First-principles data

cubic BAs, O atom occupying an As lattice site by DFT-r2SCAN -> Bader charge of the O atom (defect charge +1) -1.59 e, Bader charge of the O atom (defect charge 0) -1.62 e, Bader charge of the O atom (defect charge -1) -1.65 e
gamma-InSe in R3m, O on Se's site, on the 3a site with 3 In neighbours at a mean 2.65 Å by r²SCAN+rVV10 -> Bader charge of the O atom (defect charge 0) -1.25 e
O on N's site in a stack of amorphous Ta2O5 between TiN(001) electrodes with 5.2 more O per nm², 6-fold Ti-coordinated site in the electrode, 4.3 Å from interface 1, 8.6×10¹³ cm⁻² by DFT-HSE06 (remark: one site in one model) -> Bader charge of the O atom -1.50 e
O on N's site in a stack of amorphous ZrO2 between TiN(001) electrodes with 5.2 more O per nm², 6-fold Ti-coordinated site in the electrode, 4.3 Å from interface 1, 8.6×10¹³ cm⁻² by DFT-PBEsol (remark: one site in one model) -> Bader charge of the O atom -1.41 e
oxygen interstitial in an amorphous SiO2 capacitor stack with TaN(001) electrodes and 4.0 additional O atoms per nm², located in the electrode at a distance of 3.3 Å from interface #1, areal concentration 8.0×10¹³ cm⁻² by DFT-PBEsol (remark: one site in one model) -> Bader charge of the O atom -1.24 e
O-for-N substitution in the TaN(001)/a-HfO2/TaN(001) stack, at interface 1, in the electrode monolayer next to the oxide, with 1 Hf–defect and 5 Ta–defect bonds, 8.0×10¹³ cm⁻² by LAK (remark: one site in one model) -> Bader charge of the O atom -1.45 e
GeAsSe in Pnna, O atom occupying a Se lattice site by r²SCAN+rVV10 -> Bader charge of the O atom (defect charge 0) -1.21 e, Bader charge of the O atom (defect charge -2) -1.23 e
C in Fd-3m, O on a lattice site by DFT-r2SCAN (remark: this charge state isn't settled) -> Bader charge of the O atom (defect charge 0) -1.06 e
α-Si3N4 in P31c, O on N's site, on the 6c site with 3 Si neighbours at a mean 1.73 Å by DFT-r2SCAN -> Bader charge of the O atom (defect charge +1) -1.72 e, Bader charge of the O atom (defect charge -1) -1.70 e
In3AlAs4 in P-43m, interstitial O atom, alloy with ordered site occupancies by r²SCAN+rVV10 -> Bader charge of the O atom (defect charge 0) -1.45 e
interstitial O in a stack of amorphous HfO2 sandwiched between W(110) electrodes, with an excess of 6.2 O per nm², located in the electrode at a distance of 3.4 Å from interface #1, areal concentration 8.8×10¹³ cm⁻² by DFT-PBEsol (remark: one site in one model) -> Bader charge of the O atom -1.29 e
O interstitial in an electrode/dielectric/electrode stack of amorphous Al2O3 between TaN(001), located in the electrode at a distance of 2.9 Å from interface #1, areal concentration 8.0×10¹³ cm⁻² by LAK (remark: one site in one model; the defect moves or rebonds away from this site) -> Bader charge of the O atom -1.37 e
interstitial O in a stack of monoclinic HfO2(010) between Mo(110) electrodes, 3.4 Å inside the electrode from interface 1, 9.4×10¹³ per cm² by DFT-PBEsol (remark: one site in one model) -> Bader charge of the O atom -1.23 e
interstitial O in a stack of monoclinic HfO2(010) sandwiched between Pt(111) electrodes, located in the electrode at a distance of 2.9 Å from interface #1, areal concentration 9.4×10¹³ cm⁻² by DFT-PBEsol (remark: one site in one model) -> Bader charge of the O atom -0.78 e
O_N in the TiN(111)/m-HfO2(001)/TiN(111) stack, 0.8 Å from the electrode's outermost atomic layer at interface 1, bonded to 6 Ti, 6.3×10¹³ cm⁻² by DFT-HSE06 (remark: one site in one model; the defect moves or rebonds away from this site) -> Bader charge of the O atom -1.41 e
O on N's site in a stack of amorphous SiO2 between TiN(001) electrodes with 1.7 more O per nm², interface 1, first electrode layer from the oxide, 5 titanium neighbours, N = 8.6×10¹³ cm⁻² by DFT-HSE06 (remark: one site in one model) -> Bader charge of the O atom -1.43 e
CaF2 in Fm-3m, O atom occupying a F lattice site by DFT-r2SCAN -> Bader charge of the O atom (defect charge +2) -0.03 e, Bader charge of the O atom (defect charge +1) -0.25 e, Bader charge of the O atom (defect charge 0) -0.83 e, Bader charge of the O atom (defect charge -1) -1.46 e
wurtzite InN, interstitial O atom by DFT-r2SCAN -> Bader charge of the O atom (defect charge +2) -0.67 e, Bader charge of the O atom (defect charge +1) -0.82 e
oxygen on carbon's site in a stack of monoclinic HfO2(001) sandwiched between TaC(001) electrodes, 1.1 Å from the outermost atomic plane of the electrode at interface 1, coordinated by 1 Hf and 5 Ta, 7.5×10¹³ cm⁻² by DFT-HSE06 (remark: one site in one model; the defect moves or rebonds away from this site; includes another atom's leaving its site) -> Bader charge of the O atom -1.38 e
O on N's site in a stack of orthorhombic Hf0.5Zr0.5O2 between TiN(111) electrodes with 5.6 more O per nm², 6-fold Ti-coordinated site in the electrode, 1.1 Å from interface 1, 6.3×10¹³ cm⁻² by DFT-HSE06 (remark: one site in one model; run without spin) -> Bader charge of the O atom -1.50 e
O_i in an Mo(110)/a-Al2O3/Mo(110) stack, located in the electrode at a distance of 3.3 Å from interface #1, areal concentration 8.9×10¹³ cm⁻² by LAK (remark: one site in one model; unstable Bader basins) -> Bader charge of the O atom -1.31 e
interstitial O in a stack of amorphous SiO2 sandwiched between Mo(110) electrodes, with an excess of 1.8 O per nm², located in the electrode at a distance of 3.3 Å from interface #1, areal concentration 8.9×10¹³ cm⁻² by LAK (remark: one site in one model) -> Bader charge of the O atom -1.32 e
monoclinic As2Se3 in P21/c, interstitial O by r²SCAN+rVV10 -> Bader charge of the O atom (defect charge 0) -1.07 e, Bader charge of the O atom (defect charge -2) -1.18 e
clean (10-10) face of InN, neutral O atom on N's site, periodic surface cell, 1.61 nm² by r²SCAN+rVV10 -> Bader charge of the O atom (in the top atomic layer) -1.29 e, Bader charge of the O atom (in the second atomic layer) -1.30 e, Bader charge of the O atom (in the third atomic layer) -1.31 e, Bader charge of the O atom (in the fourth atomic layer) -1.31 e, Bader charge of the O atom (in the sixth atomic layer) -1.31 e
4H-SiC in P63mc, interstitial O by DFT-r2SCAN -> Bader charge of the O atom (defect charge 0) -1.48 e, Bader charge of the O atom (defect charge -2) -1.79 e